DFT results

Compound  Space group  Method  ⟨d⟩ from the Ni site to its 10 NNs [Å]
Ni₂Co₂GeSi₃  Pm, #6  PBEsol  2.507